First-principles data

Ca2Au3AlGe4 (calcium gold aluminum germanide) (P-4m2) | DFT (r2SCAN) | partial DOS of Ca 3d states at EF per eV and Ca atom: 0.15 | partial DOS of Au 5d states at EF per eV and Au atom: 0.093 | partial DOS of Al 3p states at EF per eV and Al atom: 0.053 | partial DOS of Ge 4s states at EF per eV and Ge atom: 0.055 | partial DOS of Ge 4p states at EF per eV and Ge atom: 0.30
Ba-Ni-Al compound Ba3Ni7Al2 (R-3m) | DFT (r2SCAN) | partial DOS of Ba 5d states at EF per eV and Ba atom: 0.37 | partial DOS of Ni 3d states at EF per eV and Ni atom: 0.56 | partial DOS of Al 3p states at EF per eV and Al atom: 0.33
Nb-V compound NbV2 (P63/mmc) | DFT (r2SCAN) | partial DOS of Nb 4d states at EF per eV and Nb atom: 0.47 | partial DOS of V 3d states at EF per eV and V atom: 0.80
Zr-Pt compound ZrPt4 (Imma) | DFT (r2SCAN) | partial DOS of Zr 4d states at EF per eV and Zr atom: 0.30 | partial DOS of Pt 5d states at EF per eV and Pt atom: 0.54
YScCu2 (P4/mmm) | DFT (r2SCAN) | partial DOS of Y 4d states at EF per eV and Y atom: 0.69 | partial DOS of Sc 3d states at EF per eV and Sc atom: 0.79 | partial DOS of Cu 3d states at EF per eV and Cu atom: 0.095
Y4CBiSb (Cmcm) | r²SCAN+rVV10 | partial DOS of Y 4d states at EF per eV and Y atom: 1.10 | partial DOS of C 2p states at EF per eV and C atom: 0.13 | partial DOS of Bi 6s states at EF per eV and Bi atom: 0.010 | partial DOS of Bi 6p states at EF per eV and Bi atom: 0.085 | partial DOS of Sb 5s states at EF per eV and Sb atom: 0.010 | partial DOS of Sb 5p states at EF per eV and Sb atom: 0.086
Mn6Ga2N (P4/mmm) | DFT (r2SCAN) | partial DOS of Mn 3d states at EF per eV and Mn atom: 0.65 | partial DOS of Ga 4s states at EF per eV and Ga atom: 0.041 | partial DOS of Ga 4p states at EF per eV and Ga atom: 0.37 | partial DOS of N 2p states at EF per eV and N atom: 0.095
Ba2Al3Si (barium aluminum silicide) (Pmm2) | DFT (r2SCAN) | partial DOS of Ba 5d states at EF per eV and Ba atom: 0.75 | partial DOS of Al 3p states at EF per eV and Al atom: 0.42 | partial DOS of Si 3p states at EF per eV and Si atom: 0.18